Computed values

compound  symmetry  case  functional  remark  result
hafnium zirconate  Pc  gallium-vacancy pair (Ga_Hf–v_O), polar orthorhombic phase, Hf and Zr in alternate (001) planes, charge +2, spin 1/2, on the O site with 2 Hf and 1 Zr at a mean 2.11 Å, about C1 symmetry, nucleus: Ga with 5 O at 1.88 to 2.12 Å, part of the defect, 2.01 Å from the atom with the most spin  HSE06  the sign means little, as η is near 1  ⁶⁹Ga quadrupole coupling constant 18.9 MHz; η_EFG 1
wurtzite GaN  P63mc  As on N's site next to Li on Ga's site, charge +1, spin 1/2, about C1 symmetry, nucleus: Ga with 3 N at 1.91 to 1.94 Å and 1 As at 2.46 Å, 2.46 Å from the atom with the most spin  PBEsol on HSE06 geometries  a lower, rearranged state exists  ⁶⁹Ga quadrupole coupling constant 27.3 MHz; net unpaired spin inside the atomic Voronoi polyhedron 0.046 electrons
β-gallia  C2/m  lead at the gallium position (Pb_Ga), charge 0, spin 1/2, on the Ga site with 6 O at a mean 2.00 Å, about Cs symmetry, nucleus: Ga with 6 O at 1.92 to 2.10 Å, 5.49 Å from the atom with the most spin, mean of 2 alike  HSE06  this charge is never the stable one  ⁶⁹Ga quadrupole coupling constant 12.9 MHz; η_EFG 0.18; net unpaired spin inside the atomic Voronoi polyhedron 0.001 electrons; integrated s spin density inside the atomic PAW sphere 0.001 electrons
InGaZnO4  P2/m  N on O's site next to a vacancy of In, Ga and Zn ordered in rows, charge +1, spin 1/2, on the In site with 6 O at a mean 2.19 Å and the O site with 1 Ga and 3 In at a mean 2.15 Å, about C1 symmetry, nucleus: Ga with 5 O at 1.86 to 2.11 Å, 2.95 Å from the atom with the most spin  HSE06  -  ⁶⁹Ga quadrupole coupling constant 28.4 MHz; η_EFG 0.10; net unpaired spin inside the atomic Voronoi polyhedron 0.003 electrons; integrated s spin density inside the atomic PAW sphere 0.001 electrons; p-projected spin magnetization within the atom's PAW sphere 0.002 electrons; N_d↑ − N_d↓ in the atom's PAW sphere 0.001 electrons